Computed values

PBE0@PBE predicts that a slab model of the (010) surface of CaF2 (about 8 Å thick, with H for the outermost F) has an ionization potential (IP) of 6.6 eV.

HSEsol predicts that the (100) surface of InGaAsSb (Pmm2) (19.7 Å film) has an ionization potential (IP) of 5.0 eV.

HSE06@PBE gives a nanosheet of Bi2Te3 (R-3m) (3 layers) an ionization potential (IP) of 5.0 eV. In the lab, Bi2Te3 (R-3m) shows an ionisation energy of 5.3 eV (photoemission threshold).

DFT-PBE predicts that the (11-20) surface of CsBrF6 (R-3) (11.9 Å film) has an ionization potential (IP) of 8.2 eV.